DFT results

Formula & Space group & System & Functional & Remark & Result & experimental value \\
\hline
SbVSe$_{4}$ & - & two-dimensional crystal & HSE06 & doubtful: this k-mesh is coarse for a metal & work function 5.84 eV & - \\
tetragonal PbTiO3 & P4mm & Bi substituting for Ti, 12.5% Bi & PBEsol & - & cell parameter a 3.873 Å; unit-cell edge length c 4.470 Å; average distance from the impurity site to the 5 nearest atoms 2.164 Å; atomic volume change ΔΩ/Ω$_{0}$ 6.569 % & - \\
strontium chloride & Pnnm & - & r²SCAN+D3(BJ)-ATM & - & E$_{f}$ -2.86 eV atom⁻¹ & SrCl2 (cubic, Fm-3m): formation enthalpy -828.9 kJ/mol (298 K) \\
SnSb2Te4 & R-3m & sheet, 2 layers & rev-vdW-DF2 & - & E$_{vac}$ − E$_{CBM}$ 4.51 eV & - \\
tungsten ditelluride & - & Sb at the W position in a sheet, 1 of 12 replaced & PET-OMat-S (machine-learned potential) & - & substitutional energy 2.20 eV & - \\
In2SeS & Cm & sheet, 1 layer & HSE06@PBE & doubtful & E$_{vac}$ − E$_{CBM}$ 4.09 eV & - \\
ZnSnCTe & R3m & (11-20) slab, 5.7 Å thick film & PBEsol & - & specific surface energy 0.40 J/m^2 & - \\
PbTe & - & (001) film, about 10 Å thick & LDA & - & E$_{vac}$ − E$_{CBM}$ 4.05 eV & - \\
PbGeSSe & Pmn2$_{1}$ & (100) slab, 8.1 Å thick film & PBEsol & - & specific surface energy 0.28 J/m^2 & - \\
orthorhombic perovskite barium titanate & - & neutral O vacancy (site 1 of 2), biaxially strained by -2.4% in the (001) plane, cell of 30 atoms & PBEsol & doubtful: the moment doesn't fit the electron count, so bands are partly filled on this k-mesh & theoretical largest energy gap near the Fermi level 1.927 eV; theoretical occupied-unoccupied gap 0.000 eV & undoped BaTiO3 (P4mm): band gap 3.15 eV \\
NbSSe & P6$_{3}$mc & two-dimensional crystal, 1 monolayer & PBE+D3(BJ) & - & energy of cleavage 0.54 J/m^2 & - \\
GeSi2 & Imma & (010) surface, 11.7 Å film, hydrogen-capped & HSE06@PBE & - & theoretical energy gap 1.45 eV & - \\